- NaPS in P21/m: r²SCAN V/N 22.3 Å3/atom
- Cd₂Hg₂SSe₃ in P3m1, #156: GGA-PBEsol V/N 27.6 Å3/atom
- Na2TlNbO4 in I-42m: LDA electron effective mass m* 0.62 mₑ
- Nb₃Mo₃PtAl in Pmm2, #25: PET-OMat-S (machine-learned potential) lowest ω_opt(Γ) (< 0 if imaginary) 100.1 cm⁻¹
- CuAu-ordered GaAlAs₂, under biaxial strain of -1.5% in the (100) plane: r²SCAN (remark: without LO-TO splitting) maximum zone-center phonon frequency (no LO-TO splitting) 383 cm⁻¹
- BaY₄Ca in P4/mmm, #123: SevenNet-0 (machine-learned potential) heat of formation 0.11 eV/atom
- Cd₂Zn₂STe₂Se in Pm, #6: BEEF-vdW (remark: without LO-TO splitting) maximum zone-center phonon frequency (no LO-TO splitting) 243 cm⁻¹
- Hf2GeN4 in I-42d, +1.2% uniaxial strain along [001]: GGA-PBEsol V/N 12.7 Å3/atom
- Ba₂AlInO₅ in Fmm2, #42: PBEsol+D3 heat of formation -2.63 eV/atom
- RuRh₂Zn in I4̄m2, #119: GGA-PBEsol ρ_0 × λ (∥ c) 11.16 10⁻¹⁶ Ω m², Poisson's ratio (Hill) 0.323, longitudinal sound velocity v_l (polycrystalline) 5.806 km s⁻¹, polycrystalline transverse sound velocity 2.968 km s⁻¹, θ_D from the mean sound velocity 417.2 K
- Rh₂CuAl₃ in P4/mmm, #123: LAK V/N 13.5 Å3/atom
- K₂AuCuS₂ in C2/m, #12: WC (remark: doubtful: it includes the strain energy of another functional's geometry) heat of formation -0.71 eV/atom
- SnPb₂O₄ in P1, #1: RS-DDH theoretical band gap E_g 3.17 eV
- MgBe₃Se₄ in P4̄3m, #215: SOGGA heat of formation -0.77 eV/atom
- Na2GeN2 in I4/mmm: HISS+SOC theoretical band gap E_g 1.96 eV
- InAl₃N₃P in Pm, #6: GGA-PBEsol heat of formation -0.79 eV/atom